First-principles data

- PRhS (space group P2<sub>1</sub>3, no. 198): r2SCAN+rVV10 net magnetization 0.00 μB per atom
- CaSnN2 (space group R-3m): PBE net magnetization 0.00 μB per atom
- thallium mercury hafnium selenide Tl<sub>2</sub>HgHfSe<sub>4</sub> (space group I-42m, no. 121): r2SCAN+rVV10 net magnetization 0.00 μB per atom
- sodium silver fluoride Na<sub>2</sub>AgF<sub>4</sub> (space group Cmce, no. 64): r2SCAN net magnetization 0.00 μB per atom
- Pt2CuAl (space group Fm-3m): r2SCAN net magnetization 0.00 μB per atom
- chromium tin osmium oxide CrSnOsO<sub>6</sub> (space group P4<sub>2</sub>nm, no. 102): r2SCAN net magnetization 0.00 μB per atom
- B<sub>3</sub>LuO<sub>6</sub> (space group P2<sub>1</sub>, no. 4): PBE net magnetization 0.00 μB per atom
- titanium nickel boride TiNiB<sub>2</sub> (space group Pnma, no. 62): PBE net magnetization 0.00 μB per atom
- cesium niobium selenide Cs<sub>3</sub>Nb<sub>4</sub>Se<sub>12</sub> (space group Cm, no. 8): r2SCAN+rVV10 net magnetization 0.00 μB per atom
- cesium bismuth telluride CsBiTe<sub>4</sub> (space group P4/nbm, no. 125): r2SCAN+rVV10 net magnetization 0.00 μB per atom
- NaCuMgTe2 (space group R3m): r2SCAN net magnetization 0.00 μB per atom
- cobalt telluride Co<sub>3</sub>Te<sub>8</sub> (space group R-3, no. 148): r2SCAN net magnetization 0.09 μB per atom
- Ti-Cr-Al compound Ti<sub>2</sub>CrAl<sub>5</sub> (space group I4/mmm, no. 139): PBE net magnetization 0.25 μB per atom
- TlScZr2S6 (space group P63/mcm): r2SCAN+rVV10 net magnetization 0.00 μB per atom
- CsAu3S2 (space group Cmcm): r2SCAN+rVV10 net magnetization 0.00 μB per atom
- BeK<sub>2</sub>O<sub>8</sub>S<sub>2</sub> (space group P-4, no. 81): HSE06 net magnetization 0.00 μB per atom